Computed values

r2SCAN meta-GGA gives cuspidine (Ca<sub>4</sub>Si<sub>2</sub>O<sub>7</sub>F<sub>2</sub>) an average Bader volume of Ca of 12.0 Å³, an average Bader volume of Si of 2.9 Å³, an average Bader volume of O of 17.2 Å³ and an average Bader volume of F of 14.6 Å³.
r2SCAN+rVV10 gives C10H10ClFN2OS (P-1) an unsigned quadrupole coupling constant (QCC) of S of 33.7 MHz, a maximum sulfur nuclear quadrupole resonance (NQR) frequency of 18.6 MHz, an EFG tensor eigenvalue V<sub>zz</sub> for Cl of 34.7 ×10²¹ V/m², an EFG asymmetry (Cl) of 0.03, an unsigned quadrupole coupling constant (QCC) of Cl of 68.5 MHz and a maximum chlorine nuclear quadrupole resonance (NQR) frequency of 34.3 MHz.
r2SCAN meta-GGA gives LaAg2SnSi (I4mm) a real part ε<sub>1</sub> of the complex permittivity for 633 nm light of 4.5 and an ε<sub>2</sub> at 633 nm of 16.
r2SCAN meta-GGA gives the zirconium silicide Zr<sub>2</sub>Si (I4/mcm) a reflectivity at 450 nm of 51 %, a reflectivity at 550 nm of 49 %, a reflectivity at 633 nm of 54 % and a reflectivity at 650 nm of 53 %.
r2SCAN meta-GGA predicts that C<sub>8</sub>H<sub>16</sub>Ag<sub>2</sub>N<sub>8</sub>Pt (P-1) has a r2SCAN gap without SOC of 2.66 eV.
r2SCAN meta-GGA predicts that the radium zinc niobium oxide Ra<sub>3</sub>ZnNb<sub>2</sub>O<sub>9</sub> (P-3m1) has a hull distance of 0.0 meV per atom, a cohesive energy per atom of 5.87 eV per atom, a density ρ of 8.30 g/cm3 and a formation energy with SOC of -2.919 eV per atom.
r2SCAN meta-GGA predicts that Bi2PdZrO6 (C2) has an electron effective mass along b of 0.62 m₀, an electron effective mass at 2° from the c axis of 1.0 m₀ and a m<sub>e</sub>* at 2° from the (100) plane normal of 13 m₀.
r2SCAN+rVV10 gives C<sub>13</sub>H<sub>11</sub>CuNO<sub>4</sub> (Cc) an EFG tensor eigenvalue V<sub>zz</sub> for N of -4.19 ×10²¹ V/m², an EFG asymmetry (N) of 0.75, an unsigned quadrupole coupling constant (QCC) of N of 2.07 MHz, a maximum nitrogen nuclear quadrupole resonance (NQR) frequency of 1.94 MHz, an EFG tensor eigenvalue V<sub>zz</sub> for Cu of -6.79 ×10²¹ V/m² and an EFG asymmetry (Cu) of 0.34.
r2SCAN meta-GGA gives intermetallic Sr<sub>2</sub>La<sub>3</sub>Sn<sub>4</sub> (P2<sub>1</sub>/c) a mean Bader effective charge Q<sub>B</sub> of Sr of 1.36 e, a mean Bader effective charge Q<sub>B</sub> of La of 1.32 e and a mean Bader effective charge Q<sub>B</sub> of Sn of -1.67 e.
r2SCAN meta-GGA predicts that intermetallic Au<sub>5</sub>Zn (C2/m) has a nearest-neighbour Au–Au distance of 2.85 angstrom and a nearest-neighbour Au–Zn distance of 2.85 angstrom.
r2SCAN meta-GGA gives the cobalt nickel germanide Co<sub>2</sub>Ni<sub>8</sub>Ge (C2/m) a μ<sub>0M</sub> of 0.81 T and a degree of spin polarisation at the Fermi energy of -62 %.
r2SCAN meta-GGA predicts that intermetallic Y<sub>4</sub>CuZn<sub>3</sub> (P4/mmm) has an orbital-resolved DOS at E<sub>F</sub> for Y 4d (eV⁻¹ per Y atom) of 1.16, an orbital-resolved DOS at E<sub>F</sub> for Cu 3d (eV⁻¹ per Cu atom) of 0.092 and an orbital-resolved DOS at E<sub>F</sub> for Zn 3d (eV⁻¹ per Zn atom) of 0.020.
HSE06 hybrid DFT gives the lanthanum palladium platinum antimonide La<sub>2</sub>PdPtSb<sub>2</sub> (P3m1) a calculated fundamental gap including spin–orbit effects of 0.00 eV.
r2SCAN meta-GGA predicts that intermetallic ScZnAl<sub>2</sub> (Cmcm) has a nearest-neighbour Al–Al distance of 2.74 angstrom, a nearest-neighbour Zn–Al distance of 2.78 angstrom and a nearest-neighbour Sc–Zn distance of 2.87 angstrom.
r2SCAN meta-GGA gives intermetallic Nb<sub>3</sub>VMo (C2/m) a Nb 4d orbital occupancy per atom of 4.3, an occupied Nb 4d band center relative to the Fermi level of -1.92 eV, a V 3d orbital occupancy per atom of 3.8, an occupied V 3d band center relative to the Fermi level of -1.36 eV, a Mo 4d orbital occupancy per atom of 5.3 and an occupied Mo 4d band center relative to the Fermi level of -2.01 eV.
r2SCAN shifted to the HSE06 gap gives AcInTeO<sub>6</sub> (P-31c) a long-wavelength refractive index of 1.85, an ε<sub>∞</sub> of 3.41, an index of refraction n for 589 nm light of 1.87, an optical anisotropy Δn in the long-wavelength limit of 0.024, a birefringence value (Δn) at λ = 589 nm of 0.025 and an Abbe number (ν<sub>d</sub>) of 46.